| formula | symmetry | case | theory | remark | result |
|---|---|---|---|---|---|
| tetragonal Cd$_4$STe$_3$ | P$\bar{4}$m2 | - | GGA-PBE | - | hole mass (harmonic mean over directions) 0.145 m_e |
| monoclinic LuSc$_5$Ta$_2$O$_{14}$ | C2 | +2.4% biaxial strain parallel to (001) | GGA-PBEsol | - | hole mass (harmonic mean over directions) 1.786 m_e; energy relative to the unstrained cell 9.844 meV/atom; mean in-plane stress, positive in tension 5.876 GPa |
| trigonal Cd$_2$ZnF$_6$ | P$\bar{3}$m1 | - | rSCAN | doubtful | hole mass (harmonic mean over directions) 3.906 m_e |
| orthorhombic Sb$_4$S$_3$Se$_3$ | Pmc2$_1$ | uniaxially strained by +3.6% along [001], zero transverse strain | PBE+D3(BJ) | - | hole mass (harmonic mean over directions) 0.620 m_e; energy relative to the unstrained cell 3.592 meV/atom; uniaxial stress, positive in tension 1.234 GPa |
| orthorhombic Ba$_3$ZrTi$_2$O$_9$ | Cmm2 | +1.6% biaxial strain in (100), no Poisson relaxation | r²SCAN | doubtful | hole mass (harmonic mean over directions) 1.311 m_e |
| Sb3AsSe3 | R3m | +2.4% uniaxial strain along [1-100], other dimensions held | PBE+D3 | doubtful | hole mass (harmonic mean over directions) 0.766 m_e |
| orthorhombic Sb$_2$Se$_3$ | Pnma | ε_[010] = -0.75%, uniaxial | PBE+D3(BJ) | - | hole mass (harmonic mean over directions) 0.438 m_e; energy relative to the unstrained cell 0.329 meV/atom; uniaxial stress, positive in tension -0.513 GPa |
| tetragonal Sr$_2$ZrSnO$_6$ | P4/mbm | - | LAK | doubtful | hole mass (harmonic mean over directions) 2.269 m_e |
| Sb$_2$S$_3$ | - | two-dimensional crystal | PBE+D3(BJ) | - | hole mass (harmonic mean over directions) 2.221 m_e |
| cubic Mg$_4$GeSiO$_8$ | F$\bar{4}$3m | - | SCAN | - | hole mass (harmonic mean over directions) 2.086 m_e |
| Be2ZnCl6 | C222 | - | GGA-PBEsol | doubtful | hole mass (harmonic mean over directions) 2.811 m_e |
| monoclinic Sn$_2$GeSiO$_8$ | P2/m | +4.5% biaxial strain in (001), no Poisson relaxation | GGA-PBE | - | hole mass (harmonic mean over directions) 2.837 m_e |
| tetragonal TaSbO$_5$ | I4mm | - | DFT-LDA | doubtful | hole mass (harmonic mean over directions) 1.450 m_e |
| orthorhombic AgBF$_4$ | Cmcm | - | GGA-PBE | doubtful | hole mass (harmonic mean over directions) 4.825 m_e |
| CuInBr4 | C2/m | at 2 GPa | GLLB-SC | doubtful | hole mass (harmonic mean over directions) 1.395 m_e |
| orthorhombic CrO$_3$ | Ama2 | -3.6% biaxial strain parallel to (001) | GGA-PBE | - | hole mass (harmonic mean over directions) 2.547 m_e |
| Mg2ZrGeO6 | R3 | - | LAK | doubtful | hole mass (harmonic mean over directions) 1.775 m_e |
| monoclinic Hf$_2$ZrSiO$_8$ | Cm | under 10 GPa pressure | GGA-PBE | doubtful | hole mass (harmonic mean over directions) 2.622 m_e |
| In3P2As | Pmm2 | - | mBJ | - | hole mass (harmonic mean over directions) 0.219 m_e |
| scheelite HfGeO$_4$ | - | - | GLLB-SC | doubtful | hole mass (harmonic mean over directions) 1.441 m_e |
| trigonal Be$_2$BiI | P3m1 | - | DFT-LDA | doubtful: the gap is so narrow that the bands may be inverted | hole mass (harmonic mean over directions) 0.283 m_e |
| corundum-type In$_2$O$_3$ | - | [1$\bar{1}$00], [0001] shear strain component = +1.5% | r2SCAN+D3(BJ) | doubtful | hole mass (harmonic mean over directions) 1.625 m_e |
| tetragonal GeSiO$_4$ | I$\bar{4}$m2 | - | GGA-PBEsol | doubtful | hole mass (harmonic mean over directions) 2.485 m_e |
| Au2PbS3 | Cc | +0.5% uniaxial strain along [010] | PBE+D3 | - | hole mass (harmonic mean over directions) 0.386 m_e |
| rutile-type VF$_2$ | - | +1% biaxial strain in (001), no Poisson relaxation | GGA-PBE | - | hole mass (harmonic mean over directions) 3.479 m_e; largest spin moment on one atom 2.700 μB; energy relative to the unstrained cell 0.950 meV/atom; mean in-plane stress, positive in tension 1.924 GPa |
| rhombohedral LiAsO$_3$ | R3m | - | PBE+D3(BJ) | - | hole mass (harmonic mean over directions) 1.972 m_e |
| rhombohedral Li$_2$TaPO$_6$ | R$\bar{3}$ | - | GGA-PBE | - | hole mass (harmonic mean over directions) 2.610 m_e; shear modulus (Hill average) 125.0 GPa; Young's modulus (Hill average) 306.0 GPa; elastic constant C11 343.0 GPa; elastic constant C12 57.35 GPa |
| InScN2 | P-4m2 | - | DFT-LDA | - | hole mass (harmonic mean over directions) 1.108 m_e |
| Ge7Si3 | R3m | at 2 GPa | GGA-PBE | - | hole mass (harmonic mean over directions) 0.091 m_e |
| monoclinic NaMgHCl$_2$ | P2/m | - | GGA-PBEsol | - | hole mass (harmonic mean over directions) 1.748 m_e |
| InGa3Al2P6 | Pm | +1% uniaxial strain along [010] | r²SCAN | - | hole mass (harmonic mean over directions) 0.275 m_e |
| rhombohedral In$_3$GaO$_6$ | R3 | [0001], [11$\bar{2}$0] shear strain component = +2.25% | PBE+D3(BJ) | doubtful | hole mass (harmonic mean over directions) 1.743 m_e |